DFT results

Compound & Space group & Case & Theory & Remark & Isotropic hyperfine coupling constant of ⁶⁷Zn [MHz] & ⁶⁷Zn anisotropic hyperfine constant b (A∥ = a + 2b) [MHz] \\
\hline
monoclinic InGaZnO4 & No. 10 & Tc at the Ga position, Ga and Zn ordered in rows, charge +1, spin 3/2, about Cs symmetry, nucleus: Zn with 4 O at 1.96 to 2.02 Å, 3.41 Å from the atom with the most spin, mean of 2 alike & DD-PBE0 on HSE06 geometries & the isotropic part lacks core polarization & 4.24 & 0.31 \\
wurtzite ZnO & P63mc & Cr on Zn's site, charge +1, spin 3/2, about Cs symmetry, nucleus: Zn with 4 O at 1.95 to 1.99 Å, 3.32 Å from the atom with the most spin, mean of 2 alike & r2SCAN on HSE06 geometries & the isotropic part lacks core polarization & 4.85 & 0.23 \\